Computed values

Within LDA (VWN), Na2MgH4 (I4/mmm) (remark: doubtful) is found to have a direction-averaged hole mass mh (harmonic mean) of 0.896 m_e. SrCaAl2O5 (No. 8) was studied in r2SCAN meta-GGA (remark: doubtful), where its direction-averaged hole mass mh (harmonic mean) equals 1.375 m_e. Within vdW-DF2, C28H30O2S2 (No. 2) is found to have a direction-averaged hole mass mh (harmonic mean) of 2.316 m_e. Within r2SCAN meta-GGA, Ag3TeSe3Br (No. 160) is found to have a direction-averaged hole mass mh (harmonic mean) of 0.837 m_e.